{"compound": "CH3C* → CH2C* + H* on Ru(10-15)", "method": "harmonic transition-state theory on r2SCAN+rVV10//rev-vdW-DF2", "remark": "the same calculation in rev-vdW-DF2 missed its lab check on barriers", "log10 k_fwd (s⁻¹) at 200 °C": 8.5, "log10 k_fwd (s⁻¹) at 300 °C": 9.1, "log10 k_fwd (s⁻¹) at 400 °C": 9.6, "log10(k_rev/s⁻¹) at 300 °C, per site at unit coverages": 3.8}